Simulation summary

crystal; symmetry; method; result
HfSe2S; P21/m; r2SCAN+rVV10; "free path beyond which half of the heat is carried at 300 K by the Boltzmann equation in r2SCAN 5.8 nm; mean lattice thermal conductivity with one isotope of each element at 300 K by the Boltzmann equation in r2SCAN 2.08 W/(m K); share of the heat-carrying phonons' scattering that is by four-phonon collisions at 300 K by the Boltzmann equation in r2SCAN 21.9 %; lattice thermal conductivity in its best direction at 300 K by the Boltzmann equation in r2SCAN 3.65 W/(m K)"
hafnium palladium carbide Hf4PdC3; R-3m; DFT-r2SCAN; "free path beyond which half of the heat is carried at 300 K by the Boltzmann equation in r2SCAN 13.9 nm; share of the heat-carrying phonons' scattering that is by four-phonon collisions at 300 K by the Boltzmann equation in r2SCAN 11.5 %"
InBaGeF; P4/nmm; DFT-r2SCAN; "free path beyond which half of the heat is carried at 300 K by the Boltzmann equation in r2SCAN 22.2 nm; share of the heat-carrying phonons' scattering that is by four-phonon collisions at 300 K by the Boltzmann equation in r2SCAN 7.4 %"
WSeCl3; C2/m; r2SCAN+rVV10; "free path beyond which half of the heat is carried at 300 K by the Boltzmann equation in r2SCAN 30.8 nm; share of the heat-carrying phonons' scattering that is by four-phonon collisions at 300 K by the Boltzmann equation in r2SCAN 11.6 %"
calcium iridium oxide Ca3IrO6; R-3; DFT-r2SCAN; "free path beyond which half of the heat is carried at 300 K by the Boltzmann equation in r2SCAN 68.3 nm; share of the heat-carrying phonons' scattering that is by four-phonon collisions at 300 K by the Boltzmann equation in r2SCAN 3.0 %"
Y5AgTe4; I4/m; DFT-r2SCAN; "free path beyond which half of the heat is carried at 300 K by the Boltzmann equation in r2SCAN 26.8 nm; share of the heat-carrying phonons' scattering that is by four-phonon collisions at 300 K by the Boltzmann equation in r2SCAN 13.5 %; rise in the lattice thermal conductivity in r2SCAN at 300 K with one isotope of each element 1.64 %"
zirconium aluminum nitride Zr3Al3N; Fd-3m; DFT-r2SCAN; "free path beyond which half of the heat is carried at 300 K by the Boltzmann equation in r2SCAN 69.4 nm; share of the heat-carrying phonons' scattering that is by four-phonon collisions at 300 K by the Boltzmann equation in r2SCAN 3.0 %"
mercury zinc selenide HgZn2Se3; Cc; r2SCAN+rVV10; "free path beyond which half of the heat is carried at 300 K by the Boltzmann equation in r2SCAN 26.0 nm; share of the heat-carrying phonons' scattering that is by four-phonon collisions at 300 K by the Boltzmann equation in r2SCAN 27.7 %"
gallium aluminum phosphide Ga7AlP8; F-43m; DFT-r2SCAN; "free path beyond which half of the heat is carried at 300 K by the Boltzmann equation in r2SCAN 669.1 nm; share of the heat-carrying phonons' scattering that is by four-phonon collisions at 300 K by the Boltzmann equation in r2SCAN 9.0 %"
strontium tin oxide SrSn2O3; Pnma; r2SCAN+rVV10; "free path beyond which half of the heat is carried at 300 K by the Boltzmann equation in r2SCAN 5.7 nm; mean lattice thermal conductivity with one isotope of each element at 300 K by the Boltzmann equation in r2SCAN 1.84 W/(m K); share of the heat-carrying phonons' scattering that is by four-phonon collisions at 300 K by the Boltzmann equation in r2SCAN 20.8 %; lattice thermal conductivity in its best direction at 300 K by the Boltzmann equation in r2SCAN 3.91 W/(m K)"
potassium gadolinium chloride K2GdCl5; Pnma; r2SCAN+rVV10; "free path beyond which half of the heat is carried at 300 K by the Boltzmann equation in r2SCAN 12.2 nm; share of the heat-carrying phonons' scattering that is by four-phonon collisions at 300 K by the Boltzmann equation in r2SCAN 10.7 %"
MnAl2O4 spinel; Fd-3m; r2SCAN+rVV10; "free path beyond which half of the heat is carried at 300 K by the Boltzmann equation in r2SCAN 47.5 nm; share of the heat-carrying phonons' scattering that is by four-phonon collisions at 300 K by the Boltzmann equation in r2SCAN 3.0 %"
scandium indium telluride ScInTe2; R-3m; r2SCAN+rVV10; "free path beyond which half of the heat is carried at 300 K by the Boltzmann equation in r2SCAN 9.7 nm; share of the heat-carrying phonons' scattering that is by four-phonon collisions at 300 K by the Boltzmann equation in r2SCAN 20.2 %"
hafnium platinum nitride Hf3PtN; Cmcm; DFT-r2SCAN; "free path beyond which half of the heat is carried at 300 K by the Boltzmann equation in r2SCAN 25.1 nm; share of the heat-carrying phonons' scattering that is by four-phonon collisions at 300 K by the Boltzmann equation in r2SCAN 6.8 %"
chromium titanium vanadium sulfide CrTiVS4; Cm; DFT-r2SCAN; "free path beyond which half of the heat is carried at 300 K by the Boltzmann equation in r2SCAN 54.8 nm; share of the heat-carrying phonons' scattering that is by four-phonon collisions at 300 K by the Boltzmann equation in r2SCAN 5.7 %"
Ga4HgSb4Te; R3m; r2SCAN+rVV10; "free path beyond which half of the heat is carried at 300 K by the Boltzmann equation in r2SCAN 24.4 nm; mean lattice thermal conductivity with one isotope of each element at 300 K by the Boltzmann equation in r2SCAN 3.24 W/(m K); share of the heat-carrying phonons' scattering that is by four-phonon collisions at 300 K by the Boltzmann equation in r2SCAN 24.6 %"